Compound  Space group  System  Theory  a [Å]  Lattice constant c [Å]  ⟨d_NN⟩ (dopant site, 16-fold coordination) [Å]  Relative change in volume per atom [%]
HfTiNiSi2  I-4m2  Zr substituting for Hf, 1 in 5  DFT (r2SCAN)  3.807  10.54  3.098  0.327